First-principles data

one-shot HSE06 on r2SCAN+rVV10 orbitals and geometries gives a free-standing (100) film of 6 cation layers cut from monoclinic (P21/c) HfO2 (with 2 × (O added as a peroxide) on each face per 27 Å² cell) (remark: not checked against measurements) a surface energy (mean of both faces, relative to the crystal and free O2 at 0 K) of 2.31 J m-2, a ΔE vs. bulk m-phase (P21/c) and free O₂ at 0 K of 655.2 meV per cation, an energy of the peroxide-bearing film minus that of the bare film and the O₂ consumed, per added O of 0.416 eV and a Δ(E_vac − E_VBM) relative to the bare film (bulk VBM, mean of the two faces) of 1.42 eV. PBEsol on r2SCAN+rVV10 geometries gives a free-standing (110) film of 6 cation layers cut from tetragonal (P42/nmc) ZrO2 (indexed on a 3.6 × 3.6 × 5.2 Å cell, with 1 × (O replaced by 2 F) on each face per 26 Å² cell) (remark: not checked against measurements; it may have no barrier to the lower form; only metastable) a surface energy (mean of both faces, relative to the crystal and free HF and H2O at 0 K) of 0.33 J m-2, a relative energy ΔE with the bulk m-phase (P21/c) and isolated HF and H₂O at 0 K as reference states of 170.2 meV per cation, an oxygen-to-fluorine substitution energy of the bare film per O replaced by 2 F (reactant HF, byproduct H₂O, negative if favorable) of -2.464 eV and an abs(E_vac(top face) − E_vac(bottom face)) of 0.04 eV. PBEsol on r2SCAN+rVV10 geometries gives a free-standing (010) slab of monoclinic (P21/c) Hf₀.₅Zr₀.₅O₂ with 6 cation layers (2 HCl adsorbed on each side of the slab per 27 Å² cell, alternating Hf and Zr cation planes) (remark: not checked against measurements) a surface energy (mean of both faces, relative to the crystal and free HCl at 0 K) of -0.18 J m-2, a ΔE vs. bulk m-phase (P21/c) and free HCl at 0 K of -48.9 meV per cation and an energy of adsorption on the initially bare film, per HCl (negative when energetically favoured) of -1.304 eV. PBEsol on r2SCAN+rVV10 geometries predicts that an isolated TiO₂(001) slab of 6 cation layers cleaved from bulk anatase (I41/amd) (uncovered surfaces) (remark: not checked against measurements) has a surface energy (mean of both faces) of 1.10 J m-2 and an abs(E_vac(top face) − E_vac(bottom face)) of 0.00 eV.